Compound & Space group & Case & Functional & Result \\
\hline
ZrN & No. 225 & chlorine atoms randomly occupying nitrogen lattice sites, concentration 12% on the nitrogen sublattice, 5.8 per 100 sites overall & PBEsol & typical nearest-neighbor distance d(Cl–Cl) 3.10 angstrom; typical dNN(Cl→N) 3.17 angstrom; typical dNN(Cl→Zr) 2.46 angstrom; typical nearest-neighbor distance d(N–N) 3.20 angstrom; typical dNN(N→Zr) 2.21 angstrom; typical nearest-neighbor distance d(Zr–Zr) 3.08 angstrom \\
HfN & No. 225 & chlorine atoms randomly occupying nitrogen lattice sites, concentration 6% on the nitrogen sublattice, 2.9 per 100 sites overall & PBEsol & typical nearest-neighbor distance d(Cl–Cl) 4.88 angstrom; typical dNN(Cl→N) 3.13 angstrom; typical dNN(Cl→Hf) 2.48 angstrom; typical nearest-neighbor distance d(N–N) 3.14 angstrom; typical dNN(N→Hf) 2.24 angstrom; typical nearest-neighbor distance d(Hf–Hf) 3.05 angstrom \\